1. a-HfO2-coated a-InGaZnO4, Hf atom (bonded to 6 O at 2.01 to 2.16 Å; 4.0 Å from the defect's centre; 4.3 Å into the amorphous HfO2 from the interface) at interstitial O (charge -2; 5.8 Å into the amorphous HfO2 from the interface) in a stack: PBEsol ΔSCF on HSE06 geometries (remark: atoms' shifts narrowly missed their lab check; one small model of the interface; includes a wider rearrangement of the stack; atoms move off their sites; the frozen core made Hf's shifts 21% too large in test molecules) ΔEB(Hf 4f) relative to the same atom in the defect-free system -0.60 eV, contribution of initial-state effects to the hafnium 4f XPS shift compared with the same atom without the defect -0.68 eV, screening part of the defect-induced Hf 4f core-level shift (same atom, with vs. without the defect) 0.08 eV
2. cubic Y2O3 (No. 206), aluminum–hafnium defect pair (AlY–HfY), charge +1, on the Y site with 6 O at 2.25 to 2.33 Å and the Y site with 6 O at 2.28 Å, atom: Hf with 6 O at 2.02 to 2.19 Å, part of the defect: HSE06 ΔSCF on r2SCAN geometries (remark: such values missed their lab check, which had only other elements; the frozen core may make Hf's shifts 10 to 20% too large) Hf 4f core-level binding energy shift relative to substitutional Hf on the Y site in charge state +1 -0.50 eV
3. amorphous HfO2 on monolayer WS2, Hf atom (bonded to 7 O at 2.01 to 2.39 Å; 2.9 Å from the defect's centre; 2.5 Å into the amorphous HfO2 from the interface) at interstitial H (charge +1; 0.5 Å into the amorphous HfO2 from the interface) in a stack: HSE06 ΔSCF on HSE06+D3(BJ) geometries (remark: atoms' shifts narrowly missed their lab check; one small model of the interface; the frozen core made Hf's shifts 21% too large in test molecules) Hf 4f core-electron binding energy shift (ΔCEBE), zeroed at the interior average of the amorphous HfO2 film without the defect 0.47 eV
4. Pt(111)/m-HfO2(010)/Pt(111) MIM stack, Hf atom (bonded to 6 O at 1.98 to 2.69 Å and 1 F at 2.13 Å; bonded to the added F; 3.0 Å into the monoclinic HfO2(010) from the electrode's outer plane) at interstitial F (1.9 Å into the monoclinic HfO2(010) from the electrode's outer plane) in a stack: PBEsol ΔSCF on r2SCAN geometries (remark: atoms' shifts narrowly missed their lab check; one small model of the interface; the shift's zero is unsure by a few tenths of an eV; the frozen core made Hf's shifts 21% too large in test molecules) ΔEB(Hf 4f) with respect to the mean EB 3 to 5.5 Å from the metal in monoclinic HfO2(010) without the defect -0.16 eV, Hf 4f ΔBE, initial-state part (ref. mean line 3–5.5 Å from the metal in defect-free m-HfO2(010)) 0.02 eV, final-state contribution to the Hf 4f core-level shift relative to the average line 3 to 5.5 Å from the metal in defect-free monoclinic HfO2(010) -0.18 eV
5. a-HfO2-coated a-InGaZn4O7, Hf atom (bonded to 5 O at 1.96 to 2.32 Å and 1 N at 2.31 Å; bonded to the added N; 0.5 Å into the amorphous HfO2 from the interface) at an O vacancy with added N (charge +2; spin moment 1 μB; 0.6 Å into the amorphous HfO2 from the interface) in a stack: r2SCAN ΔSCF on HSE06 geometries (remark: atoms' shifts narrowly missed their lab check; one small model of the interface; the mean of any spin-split line; includes a wider rearrangement of the stack; the frozen core made Hf's shifts 21% too large in test molecules) ΔEB(Hf 4f) relative to the same atom in the defect-free system -0.11 eV
6. amorphous HfO2 on amorphous Al2O3, Hf atom (bonded to 6 O at 2.07 to 2.26 Å and 1 Al at 3.10 Å; 2.1 Å from the defect's centre; 1.4 Å into the amorphous HfO2 from the interface) at an O vacancy (charge 0; 0.1 Å into the amorphous Al2O3 from the interface) in a stack: r2SCAN ΔSCF on HSE06 geometries (remark: atoms' shifts narrowly missed their lab check; one small model of the interface; a lower structure may be missing; the frozen core made Hf's shifts 21% too large in test molecules) ΔEB(Hf 4f) relative to the same atom in the defect-free system -0.44 eV
7. monoclinic HfO2 (P21/c), Ba on Hf's site next to a vacancy of O, charge -2, on the O site with 3 Hf at 2.04 to 2.14 Å, atom: Hf with 6 O at 2.10 to 2.32 Å, 2.0 Å from the defect: r2SCAN ΔSCF (remark: such values missed their lab check, which had only other elements; the frozen core may make Hf's shifts 10 to 20% too large) Hf 4f core-level shift relative to the perfect crystal -1.18 eV, initial-state Hf 4f binding-energy shift with respect to the pristine crystal -0.61 eV, final-state term of the Hf 4f CLS (referenced to the defect-free bulk) -0.57 eV
8. α-Al2O3, carbon–hafnium defect pair (CO–HfAl), charge +1, atom: Hf with 5 O at 1.97 to 2.20 Å and 1 C at 2.17 Å, part of the defect: r2SCAN ΔSCF (remark: such values missed their lab check, which had only other elements; the frozen core may make Hf's shifts 10 to 20% too large) Hf 4f core-level binding energy shift relative to substitutional Hf on the Al site in charge state +1 -0.90 eV, initial-state contribution to the Hf 4f core-level shift relative to substitutional Hf on the Al site in charge state +1 -0.64 eV, Hf 4f XPS shift due to final-state effects (referenced to hafnium substituting for aluminum in the +1 charge state) -0.26 eV
9. Si(001)/SiO2/HfO2 stack, Hf atom (bonded to 7 O at 1.95 to 2.48 Å; 2.5 Å from the defect's centre; 4.7 Å into the amorphous HfO2 from the SiO2/HfO2 interface nearest the channel's upper face) at an O vacancy (charge +2; 4.5 Å into the amorphous HfO2 from the SiO2/HfO2 interface nearest the channel's upper face) in a stack: r2SCAN ΔSCF on HSE06 geometries (remark: atoms' shifts narrowly missed their lab check; one small model of the interface; includes a wider rearrangement of the stack; a final state kept from drawing electrons into an empty level; the frozen core made Hf's shifts 21% too large in test molecules) Hf 4f core-electron binding energy shift (ΔCEBE), zeroed at the interior average of the amorphous HfO2 film without the defect -0.04 eV
10. amorphous HfO2 on amorphous InGa3Zn2O8, Hf atom (bonded to 5 O at 1.94 to 2.41 Å and 1 F at 1.99 Å; bonded to the added F; 0.6 Å into the amorphous HfO2 from the interface) at an O vacancy with added F (charge +1; 1.1 Å into the amorphous InGa3Zn2O8 from the interface) in a stack: r2SCAN ΔSCF on HSE06 geometries (remark: atoms' shifts narrowly missed their lab check; one small model of the interface; includes a wider rearrangement of the stack; the frozen core made Hf's shifts 21% too large in test molecules) Hf 4f core-electron binding energy shift (ΔCEBE), zeroed at the interior average of the amorphous HfO2 film without the defect 0.30 eV
11. orthorhombic Hf0.5Zr0.5O2(100)/amorphous SiO2 stack, Hf atom (bonded to 2 F at 1.93 to 2.08 Å and 5 O at 2.06 to 2.40 Å; bonded to the added F; 1.1 Å into the orthorhombic Hf0.5Zr0.5O2 from the interface) at an O vacancy with added 2 F (charge +1; spin moment 1 μB; at the interface) in a stack: HSE06 ΔSCF (remark: atoms' shifts narrowly missed their lab check; one small model of the interface; the alloy is an ordered stand-in; the mean of any spin-split line; the frozen core made Hf's shifts 21% too large in test molecules) Hf 4f XPS shift relative to the mean line of pristine orthorhombic Hf0.5Zr0.5O2 0.27 eV
12. a-HfO2-coated a-SiO2, Hf atom (bonded to 6 O at 2.01 to 2.21 Å; bonded to the added O; 1.4 Å into the amorphous HfO2 from the interface) at interstitial O (charge +2; 1.8 Å into the amorphous HfO2 from the interface) in a stack: HSE06 ΔSCF (remark: atoms' shifts narrowly missed their lab check; one small model of the interface; includes a wider rearrangement of the stack; atoms move off their sites; the frozen core made Hf's shifts 21% too large in test molecules) Hf 4f core-electron binding energy shift (ΔCEBE), zeroed at the interior average of the amorphous HfO2 film without the defect 0.62 eV
13. AlN, carbon–hafnium defect pair (CN–HfAl), charge 0, atom: Hf with 1 C at 2.03 Å and 4 N at 2.05 to 2.93 Å, part of the defect: r2SCAN ΔSCF (remark: such values missed their lab check, which had only other elements; the frozen core may make Hf's shifts 10 to 20% too large) Hf 4f core-level binding energy shift relative to substitutional Hf on the Al site in charge state +1 -1.35 eV, initial-state contribution to the Hf 4f core-level shift relative to substitutional Hf on the Al site in charge state +1 -1.23 eV, Hf 4f XPS shift due to final-state effects (referenced to hafnium substituting for aluminum in the +1 charge state) -0.12 eV
14. a-HfO2-coated MoS2 monolayer, Hf atom (bonded to 6 O at 1.92 to 2.39 Å; 2.5 Å from the defect's centre; 6.1 Å into the amorphous HfO2 from the interface) at an O vacancy (charge +2; 4.2 Å into the amorphous HfO2 from the interface) in a stack: r2SCAN ΔSCF on HSE06+D3(BJ) geometries (remark: atoms' shifts narrowly missed their lab check; one small model of the interface; the frozen core made Hf's shifts 21% too large in test molecules) ΔEB(Hf 4f) relative to the same atom in the defect-free system 0.72 eV
15. a-HfO2-coated WSe2 monolayer, Hf atom (bonded to 6 O at 1.98 to 2.34 Å; 2.4 Å from the defect's centre; 2.5 Å into the amorphous HfO2 from the interface) at an O vacancy (charge +2; 1.5 Å into the amorphous HfO2 from the interface) in a stack: HSE06 ΔSCF on HSE06+D3(BJ) geometries (remark: atoms' shifts narrowly missed their lab check; one small model of the interface; includes a wider rearrangement of the stack; the frozen core made Hf's shifts 21% too large in test molecules) ΔEB(Hf 4f) relative to the same atom in the defect-free system 0.58 eV
16. Hf0.5Zr0.5O2/SiO2 on Si(001), Hf atom (bonded to 1 H at 1.86 Å and 6 O at 2.00 to 2.52 Å; bonded to the added H; 0.9 Å into the amorphous SiO2 from the SiO2/Hf0.5Zr0.5O2 interface nearest the channel's lower face) at interstitial H (charge -1; 1.8 Å into the amorphous SiO2 from the SiO2/Hf0.5Zr0.5O2 interface nearest the channel's lower face) in a stack: HSE06 ΔSCF (remark: atoms' shifts narrowly missed their lab check; one small model of the interface; a final state kept from drawing electrons into an empty level; the frozen core made Hf's shifts 21% too large in test molecules; includes this model's interface dipole) Hf 4f core-electron binding energy shift (ΔCEBE), zeroed at the interior average of the amorphous Hf0.5Zr0.5O2 film without the defect -0.58 eV